{"formula": "Sr4Ag2In", "sg": "R-3m", "xc": "r²SCAN", "avg. Bader vol. (Sr) [Å^3]": 24.8, "avg. Bader vol. (Ag) [Å^3]": 50.5, "avg. Bader vol. (In) [Å^3]": 44.5}
{"formula": "C13H12Cl2N4OPb", "sg": "P-1", "xc": "r2SCAN+rVV10", "avg. Bader vol. (Pb) [Å^3]": 23.0, "avg. Bader vol. (C) [Å^3]": 9.3, "avg. Bader vol. (O) [Å^3]": 16.1, "avg. Bader vol. (N) [Å^3]": 13.2, "avg. Bader vol. (H) [Å^3]": 6.1, "avg. Bader vol. (Cl) [Å^3]": 34.5}